Simulation summary

At the r2SCAN+U level, Cr3O2F4 (P21/c) shows a net spin moment of 0.0 Bohr magnetons per atom. At the r2SCAN meta-GGA level, ScPtGe (Pnma, No. 62) shows a net spin moment of 0.0 Bohr magnetons per atom. At the r2SCAN meta-GGA level, Ba2BeP2 (Ibam) shows a net spin moment of 0.0 Bohr magnetons per atom. At the rev-vdW-DF2 level, TlIrO3 (R-3, No. 148) shows a net spin moment of 0.0 Bohr magnetons per atom. At the r2SCAN meta-GGA level, Ba2EuTaO6 (R-3) shows a net spin moment of 0.0 Bohr magnetons per atom. According to GGA-PBE, TaWB2 (Amm2, No. 38) has a net spin moment of 0.0 Bohr magnetons per atom. At the r2SCAN meta-GGA level, ScMg5Au4 (P4/m, No. 83) shows a net spin moment of 0.0 Bohr magnetons per atom. At the r2SCAN+rVV10 level, RbLuTe2 (P-3m1, No. 164) shows a net spin moment of 0.0 Bohr magnetons per atom. According to r2SCAN meta-GGA, Ca4Ni2CuC5 (C2/m, No. 12) has a net spin moment of 0.0 Bohr magnetons per atom. According to r2SCAN+U, KMn3O6 (P2_1/c, No. 14) has a net spin moment of 0.3 Bohr magnetons per atom. According to r2SCAN+rVV10, Cs3CuCl5 (P-1, No. 2) (remark: the magnetic order is undecided) has a net spin moment of 0.1 Bohr magnetons per atom. According to r2SCAN meta-GGA, Sc2IrCu (Fm-3m, No. 225) has a net spin moment of 0.0 Bohr magnetons per atom.